LaRh2Cu3 (P6/mmm)
functional: r²SCAN
ε1 at 633 nm: -8.5
imaginary part of the relative permittivity at 633 nm: 21

Pd4Cu3Bi (P4/mmm)
functional: r²SCAN
ε1 at 633 nm: -7.6
imaginary part of the relative permittivity at 633 nm: 18

Ni4PtCu15 (P4/mmm)
functional: r²SCAN
ε1 at 633 nm: -8.0
imaginary part of the relative permittivity at 633 nm: 19

Ni2Sc3B2N3 (I4/mmm)
functional: r²SCAN
ε1 at 633 nm: 6.0
imaginary part of the relative permittivity at 633 nm: 4.8